Task: estimate the DFT-r2SCAN result for orthorhombic WRu [Amm2].
Answer: atomic volume 14.9 A^3/atom

Q: What does revTPSS give for orthorhombic ordered Mg$_{0.5}$Zn$_{0.5}$O [Cmmm]?
A: The atomic volume is 12.5 A^3/atom.

Task: estimate the MACE-MPA-0 (machine-learned potential) result for PtNiGe [Pmmn].
Answer: atomic volume 14.2 A^3/atom

Q: What does PET-OMAD-S (machine-learned potential) give for trigonal CdHgSTe [P3m1]?
A: The atomic volume is 29.6 A^3/atom.